At the r²SCAN with HSE06's shift level, amorphous In32Zn30Zr23Hf15 oxide (remark: a learned potential made the glass) shows a n at 633 nm of 2.101.
At the r²SCAN with HSE06's shift level, melt-quenched amorphous Si₇₁C₂₉ (at.%, ρ = 2.184 g/cm³) (remark: a learned potential made the glass; this method failed a lab check: refractive index) shows a n at 633 nm of 3.384.
At the DFT-r2SCAN level, amorphous Si88H12 at 2.144 g/cm³ (remark: a learned potential made the glass) shows a static k value of 14.2.
At the r²SCAN with HSE06's shift level, amorphous Ti61Hf31Pb8 oxide (remark: a learned potential made the glass) shows a computed Eg (Tauc) of 3.92 eV and a n at 633 nm of 2.313.
According to r²SCAN with HSE06's shift, melt-quenched amorphous Ge₃₂As₂₇Te₂₇Se₁₄ (remark: a learned potential made the glass) has a n at 1550 nm of 3.900.
At the r²SCAN+rVV10 level, melt-quenched amorphous (TiO₂)₀.₅₄(Ta₂O₅)₀.₂₄₁(Nb₂O₅)₀.₂₁₉ (remark: a learned potential made the glass) shows a mass density of 5.376 g/cc, a Young's modulus of elasticity of 94.5 GPa, a mean cationic coordination number ⟨CN⟩ of 5.53, an average distance between bonded atoms of 1.947 Å and a formation energy relative to the pure elements of -3.06 eV per atom.
According to DFT-r2SCAN, melt-quenched amorphous (ZrO₂)₀.₄₃₆(SiO₂)₀.₂₆₆(HfO₂)₀.₂₃₄(Al₂O₃)₀.₀₆₄ (remark: a learned potential made the glass) has a static k value of 14.7.
At the r²SCAN+rVV10 level, melt-quenched amorphous (SnO₂)₀.₆₆₇(ZnO)₀.₂₇₅(In₂O₃)₀.₀₅₈ (remark: a learned potential made the glass) shows a mass density of 6.465 g/cc, a Young's modulus of elasticity of 119 GPa, a mean cationic coordination number ⟨CN⟩ of 5.47, an average distance between bonded atoms of 2.059 Å and a formation energy relative to the pure elements of -1.72 eV per atom.
According to r²SCAN+rVV10, melt-quenched amorphous Si₀.₇₆Ca₀.₂₄O₀.₆₇N₀.₇₂₆ (remark: a learned potential made the glass) has a mass density of 2.883 g/cc, a Young's modulus of elasticity of 132 GPa, a mean cationic coordination number ⟨CN⟩ of 4.54, an average distance between bonded atoms of 1.957 Å and a formation energy relative to the pure elements of -2.05 eV per atom.
At the r²SCAN with HSE06's shift level, melt-quenched amorphous Ge₄₀As₁₀Te₄₃S₇ (remark: a learned potential made the glass) shows a n at 1550 nm of 4.129.
At the r²SCAN with HSE06's shift level, amorphous Ga16Se84 (remark: a learned potential made the glass) shows a n at 1550 nm of 2.740.
According to r²SCAN with HSE06's shift, melt-quenched amorphous Ge₁₂Sb₁₅Te₄₂Se₃₁ (remark: a learned potential made the glass; this method failed a lab check: Tauc gap, between like materials) has a computed Eg (Tauc) of 0.952 eV.
At the r²SCAN with HSE06's shift level, melt-quenched amorphous (TiO₂)₀.₄₇₁(ZnO)₀.₃₂₅(BaO)₀.₁₅₇(Ta₂O₅)₀.₀₄₇ (remark: a learned potential made the glass) shows a computed Eg (Tauc) of 4.40 eV and a n at 633 nm of 2.122.
At the DFT-r2SCAN level, melt-quenched amorphous (ZrO₂)₀.₆₉₅(SiO₂)₀.₁₅₈(Al₂O₃)₀.₀₅₃(TiO₂)₀.₀₉₅ (remark: a learned potential made the glass) shows a static k value of 17.5.
According to a learned potential, melt-quenched amorphous Mg₀.₅₇Si₀.₄₃O₀.₇₁₅N₀.₄₇₇ has a mass density of 2.848 g/cc, a total atomic number density of 85.35 atoms/nm³ and a mean cationic coordination number of 4.428.
According to DFT-r2SCAN, melt-quenched amorphous Ge₃₂S₆₈ (remark: a learned potential made the glass) has a static k value of 6.01.